compound & functional & remark & d-band center ε$_d$ (top-layer Co, vs. E$_F$) [eV] & d-band center ε$_d$ (top-layer Mo, vs. E$_F$) [eV] \\
\hline
cobalt (0001) surface with a quarter of its top-layer atoms replaced by molybdenum & RPBE & the added element's arrangement is assumed & -1.35 & -0.69 \\